Computed values

r²SCAN predicts that LuAgSn in P-62m, #189 has an imaginary dielectric function ε_2 (interband only) at 0.5 eV of 17, an imaginary dielectric function ε_2 (interband only) at 0.75 eV of 17, an imaginary dielectric function ε_2 (interband only) at 1 eV of 18, an imaginary dielectric function ε_2 (interband only) at 1.25 eV of 24, an imaginary dielectric function ε_2 (interband only) at 1.5 eV of 24 and an imaginary dielectric function ε_2 (interband only) at 2 eV of 20.

r²SCAN predicts that Sc3Pt3CuGe2 in P-62m, #189 has an imaginary dielectric function ε_2 (interband only) at 0.5 eV of 30, an imaginary dielectric function ε_2 (interband only) at 0.75 eV of 34, an imaginary dielectric function ε_2 (interband only) at 1 eV of 37, an imaginary dielectric function ε_2 (interband only) at 1.25 eV of 22, an imaginary dielectric function ε_2 (interband only) at 1.5 eV of 18 and an imaginary dielectric function ε_2 (interband only) at 2 eV of 13.

r²SCAN gives Ir2PtZn8 in Cmmm a spectral reflectance R(λ) at 450 nm of 52 %, a spectral reflectance R(λ) at 550 nm of 59 %, a spectral reflectance R(λ) at 633 nm of 63 % and a spectral reflectance R(λ) at 650 nm of 64 %.

r²SCAN gives SrCa2Pd2 in C2/c, #15 an absolute value of the nuclear quadrupole coupling constant of calcium of 3.17 MHz, a highest Ca NQR frequency of 0.634 MHz, a principal EFG component V_zz at the Pd site of 6.18 ×10²¹ V/m², a palladium electric field gradient (EFG) asymmetry parameter of 0.18, an absolute value of the nuclear quadrupole coupling constant of palladium of 98.6 MHz and a highest Pd NQR frequency of 29.4 MHz.